First-principles data

crystal; symmetry; case; theory; result
MgCa3C6; Pm; -; Hartree-Fock; "Hill shear modulus 21.68 GPa; E_VRH 58.57 GPa; highest Gamma-point phonon wavenumber of the calculated cell 1736 1/cm; Poisson's ratio from the Hill-averaged bulk and shear moduli 0.351; isotropic aggregate VP 6.697 km/s; polycrystalline transverse sound velocity 3.210 km/s"
Y8C4Bi; C2/m; neutral Y-site vacancy (site 4 of 4), 26-atom cell; DFT (PBEsol); density of states N(E) averaged over approximately EF ± 0.4 eV 0.659 states/eV per atom